DFT results

Q: What does r2SCAN+rVV10 + transition-state theory with a kT/h prefactor give for an O vacancy near the interface of amorphous HfO$_{2}$ on monolayer WS$_{2}$ (6.1 Å into the amorphous HfO2 from interface 1, total charge +1, reaction: H in the O vacancy → the vacancy + H on a nearby anion) (remark: one path at one site in one model; not checked against measurements)?
A: The common logarithm of the forward rate coefficient in s⁻¹, with zero-point correction, at 125 °C is -21.6 and the common logarithm of the forward rate coefficient in s⁻¹, with zero-point correction, at 400 °C is -7.3.

Task: estimate the harmonic transition-state theory on RPBE//rev-vdW-DF2 result for the reaction NO* → N* + O* on Mo(110) precovered with 10.7 O per nm² (1.12 nm² cell) (remark: the layer rearranges into a higher form than its reference, and a lower one may exist; the layer has a lower arrangement that the search missed; the barrier may be too high, as the path starts above the reactants' lowest state; no saddle was found on the path).
Answer: log10 of the forward rate constant in s⁻¹ at 200 °C 8.3, log10 of the forward rate constant in s⁻¹ at 300 °C 9.2, log10 of the forward rate constant in s⁻¹ at 400 °C 9.9 and log10 of the reverse rate coefficient in s⁻¹ per surface site at 300 °C, for unit coverages of the reacting species -16.8

Task: estimate the HSE06 result for B on Si's site next to interstitial Co in diamond cubic Si [Fd-3m] (charge 0, spin 1, about C3v symmetry, nucleus: Si with 4 Si at 2.35 to 2.37 Å, 4.4 Å from the atom with the most spin, mean of 6 alike) (remark: the isotropic part lacks core polarization).
Answer: isotropic part of the ²⁹Si hyperfine tensor -4.27 MHz and anisotropic part b of the silicon-29 hyperfine interaction (where A∥ = a + 2b) -0.45 MHz

Q: What does harmonic transition-state theory on r2SCAN+rVV10//rev-vdW-DF2 give for the reaction MoH2* → MoH* + H* on Si-terminated Mo5Si3(110) (remark: the same calculation in rev-vdW-DF2 missed its lab check on barriers)?
A: The log10 of the forward rate constant in s⁻¹ at 200 °C is 13.0, the log10 of the forward rate constant in s⁻¹ at 300 °C is 13.1, the log10 of the forward rate constant in s⁻¹ at 400 °C is 13.1 and the log10 of the reverse rate coefficient in s⁻¹ per surface site at 300 °C, for unit coverages of the reacting species is 12.4.

Q: What does transition-state theory with Eckart tunneling on PBE0-D3(BJ)//ωB97X-D3(BJ) give for the gas-phase reaction WF6 + Si(OSiH3)3 → WF5 + SiF(OSiH3)3 (second reactant: a molecular model of an E′ centre, which is a threefold Si with an unpaired electron; surface modeled: silica) (remark: not checked against measurements; overstated, as the saddle lies below the reactants; strong spin-orbit coupling is left out)?
A: The log₁₀ of the second-order rate constant (cm³ molecule⁻¹ s⁻¹) in the infinite-pressure limit at 100 °C is -12.1, the log₁₀ of the second-order rate constant (cm³ molecule⁻¹ s⁻¹) in the infinite-pressure limit at 200 °C is -12.5, the log₁₀ of the second-order rate constant (cm³ molecule⁻¹ s⁻¹) in the infinite-pressure limit at 300 °C is -12.7 and the log₁₀ of the second-order rate constant (cm³ molecule⁻¹ s⁻¹) in the infinite-pressure limit at 400 °C is -12.8.

Q: What does ωB97M-V//ωB97X-D3(BJ) give for the product complex of the gas-phase protolysis Ti(N(CH3)2)3Cp + HCl → Ti(N(CH3)2)2CpCl + HN(CH3)2 (2S+1 = 1) (remark: not checked against measurements)?
A: The ΔH_298 with respect to the isolated reactants is -94.8 kJ mol⁻¹.

Q: What does HSE06 give for interstitial H near the interface of SiO$_{2}$ on Si$_{0.5}$Ge$_{0.5}$(001) strained to Si (z = 8.4 Å into Si$_{0.5}$Ge$_{0.5}$ from interface 1, at charge +1 1 Ge and 1 Si neighbours, at charge -1 1 Si neighbours) (remark: one site in one model; this method missed its lab check)?
A: The isotropic hyperfine coupling constant A$_{iso}$ of the 73Ge nucleus with the most spin density, charge state 0 is -76.4 MHz.

Task: estimate the r2SCAN+rVV10 result for the reaction SiH2Cl2(g) → SiHCl2* + H* (dissociative adsorption) at the two atoms of one dimer (bare Ge and bare Ge) on clean Ge(001)-(2×1) under +1.5% biaxial strain (cell cross-section 2.64 nm² parallel to the surface).
Answer: ZPE correction to the activation barrier, relative to the adsorbed state -0.04 eV, ΔZPE of the transition state relative to the separated reactants -0.04 eV, ΔE$_{ZPE}$ of adsorption, prior to reaction 0.00 eV and zero-point correction to ΔE$_{rxn}$, from the separated reactants to the product 0.00 eV

Q: What does PBEsol give for the band of the Hf-O stretch of O bonded to Hf and Si (mixed with the O-Si stretch of SiH3 bonded to O; one mode per cell) at the reacting site after the step Hf-O-H* + SiH3(NiPr2) → Hf-O-SiH3* + HNiPr2 (earlier: HfCl4 binds at O-H and loses Cl as HCl, then H2O replaces the grafted group's Cl with OH, releasing HCl (three times)) on α-cristobalite SiO$_{2}$(101) surface with 4.9 single silanol groups per nm² (cell covering 1.6 square nanometres) (remark: such values missed their lab check in r2SCAN+rVV10; the product may have lower forms; less sure, as it couples to atoms that were held)?
A: The harmonic frequency ω is 382 cm^-1.

Task: estimate the optB88-vdW//rev-vdW-DF2 result for SiHI_ad → SiH_ad + I_ad on IrSi (011) (Si-terminated, axes b < a < c) (remark: the same calculation in rev-vdW-DF2 missed its lab check).
Answer: transition-state energy relative to the adsorbed reactant 0.45 eV

Task: estimate the CCSD(T)//ωB97X-D3(BJ) result for the gas-phase EI fragmentation pathway TaOCl + e⁻ → TaCl + O⁺ + 2e⁻ (remark: not checked against measurements; a ground state's spin is unsure; lacks the spin-orbit correction).
Answer: reaction threshold energy from thermochemistry at 0 K 21.72 eV

Task: estimate the HSE06 result for hexagonal close-packed Na (at the r2SCAN equilibrium geometry).
Answer: specific Sharvin conductance, (0001) plane 0.526 ×10¹⁵ S/m², specific Sharvin conductance, (10$\bar{1}$0) plane 0.525 ×10¹⁵ S/m², specific Sharvin conductance, (11$\bar{2}$0) plane 0.525 ×10¹⁵ S/m² and specific Sharvin conductance, (10$\bar{1}$1) plane 0.524 ×10¹⁵ S/m²

Task: estimate the transition-state theory on r2SCAN+rVV10 result for the reaction Si-O + HF → Si-F + H-O of one molecule with one Si-O bond in amorphous Si4O5N2 (at one 1.62 Å bond picked as typical, with the attacked Si bonded to 4 O, and the leaving O to 2 Si at an angle of 131° to the bond) (remark: not checked against measurements; a learned potential made the glass; no tunnelling or back reaction).
Answer: common logarithm of the preexponential factor A in s⁻¹ (T = 900 °C, zero-point contribution included) 11.5

Q: What does r²SCAN give for an In atom (neighbours O at 2.03, 2.08, 2.09 and 2.11 Å; nearest metal Zn at 2.98 Å; 2.65 Å from the defect) at interstitial H (charge 0; as H on metal; nearest metals Zn at 1.7 Å, Zn at 1.9 Å, In at 2.1 Å, In at 2.7 Å and Zn at 3.1 Å) in amorphous indium zinc oxide with an atomic In:Zn ratio of 1:3 (remark: a learned potential made the glass; the structure isn't a minimum in HSE06; this form is never the stable one in HSE06)?
A: The l = 0 component of the spin population in the atom's PAW augmentation sphere is -0.002 electrons, the atomic p spin population (PAW sphere) is -0.002 electrons and the n$_{d}$↑ − n$_{d}$↓ in the atom's PAW sphere is 0.000 electrons.

Q: What does RPBE//rev-vdW-DF2 give for breakdown of CH$_{3}$C(C)(CH$_{3}$)NH$_{2}$ already adsorbed on rhodium (111) into CH$_{3}$C(C)CH$_{3}$* and NH$_{2}$* (remark: not checked against measurements)?
A: The ΔE of reaction with adsorbates at infinite separation is -0.17 eV.

Task: estimate the r2SCAN+rVV10 result for wurtzite Al$_{0.67}$Sc$_{0.33}$N(0001) sandwiched between short-circuited Ti-terminated TiB$_{2}$(0001) electrodes (8 cation planes thick, ordered alloy with zigzag chains of the rarer cation, AlB2-type TiB2 strained to fit the film, abrupt single-domain model, at the interface that the polarization points away from) (remark: not checked against measurements; the electrode is strained by up to 6.8%).
Answer: distance between the film's outermost cation plane and the first electrode plane 2.46 Å, out-of-plane buckling of the electrode's atomic layer adjacent to the film 0.08 Å, σ$_{Bader}$ (electrode half next to the interface) 6.03 e/nm², mean Bader charge q$_{Bader}$ of the film's outermost N -2.18 e and maximum vertical offset Δz of the film's N from its outermost cations (positive toward the electrode) 0.85 Å

Task: estimate the HSE06-D3(BJ)//r2SCAN+rVV10 result for the reaction O-H* + MoO2Cl2 → O-MoO2Cl* + HCl (first ligand exchange) on amorphous InGaZnO$_{4}$ with 6.9 OH groups per square nanometer (cell cross-section 1.16 nm² parallel to the surface) (remark: not checked against measurements; one patch of a glass that a learned potential made).
Answer: ΔE$_{ads}$ before reaction (negative if bound) -1.88 eV, E(separated products) − E(separated reactants) -1.10 eV, E$_{rxn}$ with the gaseous product still adsorbed, relative to the separated reactants -1.44 eV and desorption energy of the gaseous product 0.34 eV

Task: estimate the r2SCAN+rVV10 result for the reaction Si-O + H2O → Si-OH + H-O of one molecule with one Si-O bond in amorphous-phase CaMgSi$_{2}$O$_{6}$ (at one 1.61 Å bond picked for a low transition state, with the attacked Si bonded to 4 O, and the leaving O to 1 Si and 3 Ca at angles of 94°, 105° and 136° to the bond, before the molecule comes) (remark: a learned potential made the glass).
Answer: Bader atomic charge Q of the attacked silicon centre 3.20 e and leaving O Bader charge -1.60 e

Task: estimate the DD-r2SCAN result for the point defect La$_{Zr}$ in O$_{4}$SiZr [I4$_{1}$/amd] (charge-state-specific ground-state geometry) (remark: the supercell may bias an open shell's anisotropy; not checked against measurements).
Answer: P$_{min}$ (q = 0), lowest principal value of the elastic dipole tensor P$_{ij}$ (P > 0 for expansion) 24.5 eV, median of the three elastic dipole tensor eigenvalues for the defect with charge 0 (positive when the crystal tends to expand) 26.9 eV and P$_{1}$ in the 0 charge state (elastic dipole principal values ordered P$_{1}$ ≥ P$_{2}$ ≥ P$_{3}$, positive for dilatation of the crystal) 32.2 eV

Task: estimate the r2SCAN-D4/SMD//B3LYP-D4 with no outer waters result for the complex formation equilibrium HF + [RuF(OH)(H2O)4]²⁺ ⇌ [RuF2(H2O)4]²⁺ + H2O in aqueous medium (remark: not checked against measurements, and ωB97M-V/SMD's mean absolute error on binding constants is 8.1 log units).
Answer: log10(K$_{eq}$) at T = 25 °C 1.0

Q: What does r2SCAN with semicore states give for an O atom (bonded to 2 In and 1 Ga at 1.81 to 2.20 Å) in amorphous indium gallium oxide with an atomic In:Ga ratio of 1:2 (undefected host, quenched structure no. 1) (remark: such values missed their lab check; a learned potential made the glass)?
A: The ¹⁷O NMR quadrupolar coupling parameter C_Q is 6.50 MHz.

Q: What does PBEsol + Landauer transport give for an hcp Zr bicrystal boundary of symmetric tilt type, GB plane (10$\bar{1}$4), tilt axis [1$\bar{2}$10] (remark: the same calculation in r2SCAN missed its lab check; may include another fault beside the boundary; may depend on the cell's size; the boundary changed form in its last relaxation)?
A: The ASR (area-specific resistance) is 2.84 fΩ m², the electron reflection coefficient R (mean) is 64.0 % and the Landauer conductance per unit area is 0.2254 ×10¹⁵ S/m².

Q: What does r²SCAN give for an O atom (neighbours Ga at 1.90 Å (which has 4 O), In at 2.11 Å (4 O), In at 2.17 Å (5 O); 2.44 Å from the defect) at an O vacancy (charge +1; the missing O was bonded to 3 In and 1 Zn; nearest metals In at 2.1 Å, Zn at 2.2 Å, In at 2.3 Å, In at 2.5 Å and Ga at 3.3 Å) in amorphous phase of In-Ga-Zn-O with 2:1:1 cation stoichiometry (remark: not checked against measurements; a learned potential made the glass; it may ionize in a larger cell; this form is never the stable one in HSE06)?
A: The contact hyperfine parameter for O-17 is -95.0 MHz, the ¹⁷O hyperfine coupling A$_{xx}$ (smallest-magnitude principal value) is -90.0 MHz, the ¹⁷O hyperfine tensor eigenvalue of second-largest magnitude is -91.0 MHz and the principal value of A(¹⁷O) with the largest magnitude is -105 MHz.

Task: estimate the r2SCAN + SOC + Boltzmann transport with a constant mean free path result for SrZn$_{11}$ [I4$_{1}$/amd] (at the r2SCAN equilibrium geometry) (remark: not checked against measurements).
Answer: transverse orbital magnetoresistance Δρ/ρ at Bλ = 100 T nm (averaged over three axes) 3.3 %, transverse orbital magnetoresistance Δρ/ρ at Bλ = 1000 T nm (averaged over three axes) 61 %, three-axis-averaged longitudinal orbital magnetoresistance at Bλ = 100 T·nm 1.6 % and three-axis-averaged longitudinal orbital magnetoresistance at Bλ = 1000 T·nm 18 %